Simulation summary

Calculations on layered hexagonal GaN co-doped with 37.5 cat% Zn and 12.5 cat% W, held flat (stress-free, one quasi-random Ga24Zn18W6N48 cell) with r2SCAN+rVV10 (remark: an electronic state is unsure) yield a Ga effective coordination number of 3.7, a mean bond length at Ga sites of 1.952 angstrom, a Zn effective coordination number of 3.5, a mean bond length at Zn sites of 2.008 angstrom, a W effective coordination number of 4.0 and a mean bond length at W sites of 1.911 angstrom.

With rev-vdW-DF2//r2SCAN+rVV10, we obtain for the etch step (*O)3Si(OSi(CH3)3) + HF(g) + NH3(g) → (*O)2SiF(OSi(CH3)3) + *OH + NH3(g) (HF breaking the Si-O back bond, with NH3 as the proton's relay) on amorphous SiO2 with 2.1 OSiMe3 and 2.1 OH per nm² (at the Si that starts bonded to O at 1.59, O at 1.61, O at 1.65 and O at 1.65 Å, whose 1.61 Å bond breaks, 1.45 nm² cell) (remark: not checked against measurements; one patch of a glass that a learned potential made; one site of one small amorphous model) a pre-reaction coadsorption energy of the two molecules (negative values indicate binding) of -1.45 eV, an E_rxn (non-interacting products minus non-interacting reactants) of -0.14 eV, a reaction energy from separated reactants to separated products at the most favorable site found of -1.42 eV and a final-state energy relative to the separated reactants (products still adsorbed) of -0.78 eV.

Calculations on copper at the gallium position (CuGa) in ZB gallium arsenide (net spin 1 μB at charge -1 and 0 μB at charge -2) with hybrid DFT (HSE06) (remark: such energies were too low in their lab check) yield a vertical transition energy for radiative electron capture, initial charge state -1 of 0.73 eV, a vertical photoionisation energy for electron release from charge state -2 of 0.92 eV, a vertical transition energy for radiative hole capture, initial charge state -2 of 0.43 eV and a vertical photoionization energy for hole emission from charge state -1 of 0.62 eV.

Calculations on an O atom (bonded to 3 Ga and 1 Zn; 2.88 Å from the defect) at an O vacancy (charge 0; the missing O was bonded to 2 Ga and 2 Zn; nearest metals Ga at 1.6 Å, Ga at 1.8 Å, Zn at 2.5 Å, Zn at 2.6 Å and Zn at 2.8 Å) in amorphous gallium zinc oxide with an atomic Ga:Zn ratio of 2:1 with DFT (r2SCAN) (remark: such values missed their lab check; a learned potential made the glass) yield a ¹⁷O quadrupole coupling C_Q (eQV_zz/h) of -1.86 MHz and an asymmetry parameter η of the electric field gradient tensor of 0.45.

With DD-r2SCAN, we obtain for the chlorine-titanium pair (ClC–TiSi) in 4H-silicon carbide (in its lowest form at each charge) (remark: the spin is unsure; not checked against measurements) a relaxation volume at charge +1, Fermi level at the top of the valence band of 16.7 Å3, a relaxation volume at charge +1, Fermi level at the bottom of the conduction band of 17.2 Å3, a ∂E^f/∂ε_biax, (001) plane, tensile ε > 0, q = +1, EF = VBM of -612 meV/%, a strain derivative of the defect formation energy for uniaxial stress along [100] (tensile strain positive), charge state +1, EF at the VBM, minimum over defect orientations of -255 meV/% and a maximum strain derivative of the defect formation energy over orientations, uniaxial tension along [100], charge state +1, Fermi level at the VBM of -222 meV/%.

With DFT (r2SCAN), we obtain for Ga on In's site next to a vacancy of In in bixbyite In2O3 (space group Ia-3) (charge -1, on the In site with 6 O at 2.13 to 2.23 Å, atom: O with 1 O at 1.50 Å and 2 In at 2.26 to 2.29 Å, 1.9 Å from the defect) a ground-state partial charge on oxygen from Bader analysis of -0.68 e and a Bader charge difference Δq of O (defective minus pristine crystal) of 0.61 e.

With RPBE//r2SCAN+rVV10, we obtain for the etch step ClF(g) → Cl (on the site's neighbour Si and a further Si) + F (on the site's own Si), with the surface's Si-Si parted, and Si-Cl formed (the first reaction of ClF near the Si-Si dimer bond of (*Si)2(*SiCl)SiCl) on Si(100)-(2×1), with one Cl on each dimer atom (1.18 nm² cell) (remark: r2SCAN+rVV10 missed its lab check on barriers; a state is metallic, and so sensitive to the k-mesh; another bond may react more easily) an activation energy Ea with respect to the adsorbed reactant state of 0.89 eV, an ETS (relative to separated reactants) of 0.99 eV and an overall barrier height (largest energy of any state relative to any preceding state) of 0.99 eV.

Calculations on an O atom (neighbours In at 2.05 Å (which has 4 O), Zn at 2.08 Å (5 O), In at 2.20 Å (6 O), In at 2.26 Å (6 O); 1.77 Å from the defect) at an O vacancy (charge +2; the missing O was bonded to 4 In; nearest metals In at 2.0 Å, In at 2.2 Å, In at 2.3 Å, In at 2.3 Å and Ga at 3.4 Å) in amorphous In-Ga-Zn-O (In:Ga:Zn = 10:1:1) with r2SCAN ΔSCF (remark: not checked against measurements; a learned potential made the glass; without the cell's charged background, about 0.2 eV higher per unit of positive charge) yield an O 1s core-level binding energy shift relative to the O average in the defect-free film of 0.22 eV.

Calculations on the magnesium-silicon pair (MgHf–SiHf) in monoclinic hafnium oxide (charge -1, spin 1/2, about C1 symmetry, nucleus: Hf with 7 O at 2.00 to 2.26 Å, 2.2 Å from the atom with the most spin) with r2SCAN on HSE06 geometries (remark: this charge is never the stable one) yield an atomic spin population (Voronoi partitioning) of -0.013 electrons.

Calculations on an In atom (bonded to 4 O; to 5 O without the defect; 2.35 Å from the defect) at an O vacancy (charge +2; the missing O was bonded to 3 In and 1 Zn; nearest metals In at 2.3 Å, In at 2.4 Å, In at 2.7 Å, Zn at 2.8 Å and Zn at 3.2 Å) in amorphous indium zinc oxide with an atomic In:Zn ratio of 1:5 with HSE06 on r2SCAN geometries (remark: such values missed their lab check, which had only other elements; a learned potential made the glass) yield a ¹¹⁵In NQCC (C_Q) of -195 MHz.

With RPBE on rescaled r2SCAN geometries, we obtain for a free-standing (100) slab, 2.98 nm thick, of zirconium nitride (space group Fm-3m, #225) (13 atomic layers) (remark: this method missed its lab check on elements' work functions) a WF of 2.13 eV.

With r2SCAN ΔSCF on r2SCAN+rVV10 geometries, we obtain for a surface In atom (bonded to 5 O, and to O of the adsorbate; 1.2 Å below the adsorbate-free surface's top heavy atom) beside the adsorbed product of the step O-Sn(OMe)3* + H2O → O-Sn(OH)(OMe)2* + MeOH (earlier: Sn(OMe)4 monomer binds at O-H and loses OMe as MeOH) on amorphous InGaZnO4 with 6.9 OH per nm² (coverage 0.86 per nm²) (remark: its lab check passed, but had no case like this; one small patch, and a learned potential made the glass; the surface is metastable, as it has a lower form; its calibration, in a metal, may not carry over; the product may have lower forms) an In 3d5/2 binding energy (referenced to the vacuum level of the adsorbate-free surface, calibrated to one measured line) of 449.50 eV.

With r2SCAN+rVV10//rev-vdW-DF2, we obtain for CHOH adsorbed on the (110) face of molybdenum with an existing adlayer of 2.3 acac/nm² (1.75 nm² cell, acac: acetylacetonate) (remark: the same calculation in rev-vdW-DF2 missed its lab check on clean surfaces; an adsorbed state may be short-lived; the layer has a lower arrangement that the search missed; the clean surface's cell may differ in width) a ΔΔE_ads vs. clean surface (positive = weaker binding) of 0.13 eV.

Calculations on beryllium at the zirconium position (BeZr) in monoclinic zirconia (net spin 1 μB at charge -1 and 0 μB at charge -2) with hybrid DFT (HSE06) (remark: it has rearranged away from the named sites; one charge is never the lowest (negative U)) yield a transition level ε(2-/-) measured from the VBM of 0.97 eV and a transition level ε(2-/-) measured down from the CBM of 4.32 eV.

With ωB97M-V/SMD//B3LYP-D4 with 12 explicit outer waters, we obtain for the aqueous [Sn(NO3)2(H2O)2] complex (roughly pentagonal pyramidal, singlet, ligand bound by 4 O; ligand, in any protonation state: nitrate) a Σq_IAO(outer H2O) of 0.10 e.

Calculations on gaseous Ru(CO)2(tBu-dad) (name: dicarbonyl(1,4-di-tert-butyl-1,4-diazabutadiene)ruthenium) with G0W0@ωB97X-D3(BJ)//ωB97X-D3(BJ) (remark: not checked against measurements; a ground state's spin is unsure) yield an ionisation energy of occupied level 25, counted from the highest, degenerate levels grouped of 16.0 eV, an ionisation energy of occupied level 26, counted from the highest, degenerate levels grouped of 16.8 eV, an ionisation energy of occupied level 27, counted from the highest, degenerate levels grouped of 16.9 eV, an ionisation energy of occupied level 28, counted from the highest, degenerate levels grouped of 18.3 eV, an ionisation energy of occupied level 29, counted from the highest, degenerate levels grouped of 18.4 eV and an ionisation energy of occupied level 30, counted from the highest, degenerate levels grouped of 18.6 eV.